Computed values

| Crystal | Case | Method | Remark | Result |
|---|---|---|---|---|
| hydroxylated monoclinic HfO2(-111), with 2.3 terminal OH, 2.3 bridging OH and 2.3 H2O per nm² | C atom (bonded to 3 H and C) of intact adsorbed EtSH, coverage 0.76 per nm² | HSE06 ΔSCF on r2SCAN+rVV10 geometries | not checked against measurements | C 1s binding energy shift relative to C bonded to 3 H and C in gas-phase ethanethiol -0.76 eV |
| bare monoclinic ZrO2(-111) | C atom (bonded to 2 F and C) of intact adsorbed hexafluorobutadiene, coverage 0.75 per nm² | PBEsol ΔSCF on r2SCAN+rVV10 geometries | not checked against measurements; at best metastable, as a reacted form is lower | C 1s BE shift (reference: C attached to C and 2 F in C$_4$F$_6$ vapor) -1.52 eV |
| hydroxylated anatase TiO2(001), with 4.7 terminal OH per nm² | C atom (bonded to 3 H and C) of intact adsorbed Si(nPr)(OMe)3, coverage 0.78 per nm² | PBEsol ΔSCF on r2SCAN+rVV10 geometries | not checked against measurements; the real surface's full reconstruction is left out | core-level C 1s binding-energy shift (relative to C bonded to 3 H and C in gaseous Si(nPr)(OMe)3) -0.30 eV |
| bare AlN(10-10) | C atom (in C2H6N; bonded to 3 H and N; C-N 1.46 Å) of reacted Sn(NMe2)4 (split into C4H12N2Sn (on Al and N), C2H6N (on Al and N) and C2H6N (on Al)), coverage 0.59 per nm² | r2SCAN ΔSCF on r2SCAN+rVV10 geometries | not checked against measurements; other products may be lower | C 1s core-level shift (CLS) referenced to C with 3 H and one N as bonded neighbors in the isolated Sn(NMe2)4 molecule -0.88 eV; initial-state C 1s binding-energy shift vs. C bound to 3 H and N in gas-phase TDMASn 0.32 eV; ΔE$_{FS}$(C 1s) relative to C bonded to 3 H and N in gaseous Sn(NMe2)4 -1.20 eV |